formula & symmetry & theory & remark & incompressibility [GPa] \\
\hline
C$_6$Si$_5$Ti & P3m1 & PBEsol & - & 210 \\
intermetallic MnAlIn & Imma & PBEsol & not the ground state & 84 \\
intermetallic MoRu$_5$Al$_4$ & P4/mmm & PET-MAD-S 1.6 (machine-learned potential) & - & 203 \\
intermetallic Al$_2$LaPtGa & I4mm & PET-MAD-S 1.6 (machine-learned potential) & - & 79 \\
MgBe$_2$As$_2$ (magnesium beryllium arsenide) & P$\bar{3}$m1 & PBEsol & - & 81 \\
Sr$_2$Ni$_3$P$_4$ (strontium nickel phosphide) & P$\bar{4}$m2 & PBEsol & - & 109 \\
intermetallic W$_3$Rh$_5$ & Amm2 & MACE-MPA-0 (machine-learned potential) & - & 317 \\
InGaAlP$_3$ (indium gallium aluminum phosphide) & Cmc2$_1$ & PET-MAD-S 1.6 (machine-learned potential) & - & 75 \\
MgTi2C & R3m & PET-OMat-S (machine-learned potential) & - & 90 \\
ordered BeZn$_{0.5}$Cd$_{0.5}$Se$_2$ & Pc & MACE-MPA-0 (machine-learned potential) & - & 62 \\
CN$_2$Re$_9$ & P$\bar{6}$2m & PET-OMAD-S (machine-learned potential) & - & 384 \\
intermetallic VIrPd & P6$_3$/mmc & HSE06 & - & 275 \\
AsC$_2$InTi$_4$ & P$\bar{6}$m2 & PET-OMAD-S (machine-learned potential) & - & 143 \\
La2Pt2Zn & Immm & PBEsol & - & 103 \\
Mg$_2$PbO$_4$ (magnesium lead oxide) & Fd$\bar{3}$m & HSE06 & - & 144 \\
BeHgSn$_2$As$_4$ (beryllium mercury tin arsenide) & I$\bar{4}$2m & MACE-MPA-0 (machine-learned potential) & - & 56 \\